* titanium(IV) oxide-II (Pbcn): HSE06 hybrid DFT electronic permittivity 5.91, lowest optical vibration at Γ 144 cm⁻¹, highest vibration at Γ, with the longitudinal shift 878 cm⁻¹ [measured: TiO2 (rutile, P42/mnm): electronic permittivity 7.37 (weighted mean over directions)]
* Li2CuTaTe2S2 (Cmm2): HSE06 hybrid DFT electronic permittivity 4.20, lowest optical vibration at Γ 50 cm⁻¹, highest vibration at Γ, with the longitudinal shift 443 cm⁻¹
* Na2RbPO4 (Pna21): r2SCAN meta-GGA electronic permittivity 2.36, lowest optical vibration at Γ 43 cm⁻¹, highest vibration at Γ, with the longitudinal shift 1094 cm⁻¹, mean frequency of the polar vibrations 161 cm⁻¹
* SrZn2O3 (Imm2): r2SCAN meta-GGA electronic permittivity 3.94, lowest optical vibration at Γ 96 cm⁻¹, highest vibration at Γ, with the longitudinal shift 685 cm⁻¹, mean frequency of the polar vibrations 272 cm⁻¹
* rhombohedral cadmium metatitanate: r2SCANh electronic permittivity 4.86, lowest optical vibration at Γ 116 cm⁻¹, highest vibration at Γ, with the longitudinal shift 761 cm⁻¹
* chromium(III) tantalate (P2/c): PBEsol+U electronic permittivity 6.09, lowest optical vibration at Γ 113 cm⁻¹, highest vibration at Γ, with the longitudinal shift 805 cm⁻¹, static birefringence 1.23, lowest polar vibration 186 cm⁻¹
* RbMnZrF7 (Cmcm): PBEsol+U electronic permittivity 2.39, lowest optical vibration 18 cm⁻¹, highest vibration at Γ, with the longitudinal shift 589 cm⁻¹, largest principal Born charge of Zr 4.71 e, largest principal refractive index 1.55
* Li3Ta3OS2F12 (P4/n): r2SCANh electronic permittivity 2.59, lowest optical vibration at Γ 27 cm⁻¹, highest vibration at Γ, with the longitudinal shift 1003 cm⁻¹
* Ga4Mg4Ba4Na3KSe16 (I-4): r2SCAN meta-GGA electronic permittivity 5.00, lowest optical vibration at Γ -12 cm⁻¹, highest vibration at Γ, with the longitudinal shift 346 cm⁻¹
* HfSiOTe3 (Cmmm): r2SCAN meta-GGA electronic permittivity 8.74, lowest optical vibration 43 cm⁻¹, highest vibration at Γ, with the longitudinal shift 791 cm⁻¹, largest principal refractive index 3.04, largest principal Born charge of Hf 7.45 e
* Sc4SrSi5O17 (P21/m): r2SCAN0 electronic permittivity 2.97, lowest optical vibration at Γ 50 cm⁻¹, highest vibration at Γ, with the longitudinal shift 1243 cm⁻¹
* Bi2Ti3O9 (P21/m): r2SCANh electronic permittivity 6.19, lowest optical vibration at Γ -210 cm⁻¹, highest vibration at Γ, with the longitudinal shift 864 cm⁻¹
* Hf3TiO8 (P-43m): GGA-PBEsol electronic permittivity 5.55, lowest optical vibration at Γ 102 cm⁻¹, highest vibration at Γ, with the longitudinal shift 742 cm⁻¹, mean frequency of the polar vibrations 178 cm⁻¹
* Al3ZnGeN5 (P21): r2SCAN meta-GGA electronic permittivity 4.66, lowest optical vibration at Γ 109 cm⁻¹, highest vibration at Γ, with the longitudinal shift 882 cm⁻¹, mean frequency of the polar vibrations 580 cm⁻¹
* AuAg2Na3S3 (Pnma): r2SCANh electronic permittivity 4.53, lowest optical vibration at Γ 23 cm⁻¹, highest vibration at Γ, with the longitudinal shift 351 cm⁻¹
* TiZnCuCsS4 (P2): HSEsol electronic permittivity 4.25, lowest optical vibration at Γ 47 cm⁻¹, highest vibration at Γ, with the longitudinal shift 477 cm⁻¹
* Hf2GaCsO6 (Immm): r2SCANh electronic permittivity 3.24, lowest optical vibration at Γ 16 cm⁻¹, highest vibration at Γ, with the longitudinal shift 727 cm⁻¹
* TiGeO4 (P21/c): r2SCAN meta-GGA electronic permittivity 5.56, lowest optical vibration at Γ 67 cm⁻¹, highest vibration at Γ, with the longitudinal shift 822 cm⁻¹, lowest polar vibration 67 cm⁻¹, static birefringence 7.97
* BaCo(SO4)2 (C2/m): HSE06, on the structure from r2SCAN+U electronic permittivity 2.61
* rhombohedral BiAlO3 (R3c): r2SCAN meta-GGA electronic permittivity 5.47, lowest optical vibration at Γ 76 cm⁻¹, highest vibration at Γ, with the longitudinal shift 743 cm⁻¹
* MoTaCuO6 (P21): r2SCAN meta-GGA electronic permittivity 8.96, lowest optical vibration 44 cm⁻¹, highest vibration at Γ, with the longitudinal shift 924 cm⁻¹, largest principal refractive index 3.34, largest principal Born charge of Mo 9.63 e
* Ag3PO4 (P-43n): r2SCAN meta-GGA electronic permittivity 4.11, lowest optical vibration at Γ -30 cm⁻¹, highest vibration at Γ, with the longitudinal shift 1007 cm⁻¹
* Al11Mg4Ge4BN20 (P1): r2SCAN meta-GGA electronic permittivity 4.44, lowest optical vibration at Γ 117 cm⁻¹, highest vibration at Γ, with the longitudinal shift 921 cm⁻¹
* WUO6 (P21/c): r2SCAN+U electronic permittivity 3.88, lowest optical vibration 36 cm⁻¹, highest vibration at Γ, with the longitudinal shift 1001 cm⁻¹, largest principal refractive index 2.06, largest principal Born charge of W 5.76 e